Computed values

HfRh2Zn (Fm-3m) by r2SCAN -> ΔH$_{f}$ -0.9 eV per atom
AuAlS$_{2}$ (gold aluminum sulfide) (Pccm, no. 49) by HSE06+D3(BJ) (remark: doubtful: it includes the strain energy of another functional's geometry) -> ΔH$_{f}$ -0.8 eV per atom
intermetallic SrCa$_{3}$Pt$_{6}$Cu$_{2}$ (R3m, no. 160) by r2SCAN -> ΔH$_{f}$ -0.9 eV per atom
Ba2Ga (I4/mcm) by LDA -> ΔH$_{f}$ -0.2 eV per atom
Tl3H2F (I4/mmm) by TPSS (remark: doubtful: it includes the strain energy of another functional's geometry) -> ΔH$_{f}$ -0.2 eV per atom
intermetallic MnRhPtAl (F$\bar{4}$3m, no. 216) by AM05 (remark: doubtful: it includes the strain energy of another functional's geometry) -> ΔH$_{f}$ -0.6 eV per atom
TiV$_{2}$SiC$_{4}$ (P3m1, no. 156) by r2SCAN -> ΔH$_{f}$ -0.1 eV per atom
intermetallic NaLiAgBi (F$\bar{4}$3m, no. 216) by PBEsol -> ΔH$_{f}$ -0.3 eV per atom
ZnCdSi$_{2}$P$_{3}$As (P1, no. 1) by MACE-MPA-0 (machine-learned potential) -> ΔH$_{f}$ -0.2 eV per atom
intermetallic Au$_{2}$AgZn (P4mm, no. 99) by r2SCAN+SOC -> ΔH$_{f}$ -0.1 eV per atom
Mg3Zn3S4Te2 (P3m1) by r2SCAN -> ΔH$_{f}$ -1.0 eV per atom
intermetallic HfTiPt$_{2}$W$_{2}$ (Imm2, no. 44) by optB86b-vdW (remark: doubtful: it includes the strain energy of another functional's geometry) -> ΔH$_{f}$ -0.3 eV per atom
W$_{2}$Mo$_{2}$S$_{7}$Se (P3m1, no. 156) by r2SCAN+D3(BJ) -> ΔH$_{f}$ -1.0 eV per atom
TaSi$_{5}$C$_{4}$Ge$_{2}$ (P3m1, no. 156) by SevenNet-0 (machine-learned potential) -> ΔH$_{f}$ 0.1 eV per atom
La$_{2}$CN$_{2}$O$_{2}$ (P$\bar{3}$m1, no. 164) by PBEsol -> ΔH$_{f}$ -2.2 eV per atom
Li$_{2}$BaSe$_{2}$ (lithium barium selenide) (P$\bar{3}$m1, no. 164) by PET-OMat-S+D3(BJ) (machine-learned potential) -> ΔH$_{f}$ -1.6 eV per atom